## strontium tantalum tin silicide SrTaSn$_2$Si$_2$ (Amm2)
DFT (PBE) results
volume: 23 Å³/atom

## Al$_2$Ga$_2$PSb$_3$ (Pm)
DFT-LDA results
theoretical band gap: 0.0 eV

## tantalum niobium nitride TaNbN (Cm)
DFT (PBEsol) results
lattice constant a: 5.261 Å
lattice constant b: 9.114 Å
lattice constant c: 4.935 Å
density: 12.12 g/cm³
mean distance to the nearest neighbour: 2.140 Å
β of the conventional cell: 90.01 °

## AgCuAl2 (Cm)
vdW-DF results
volume: 16 Å³/atom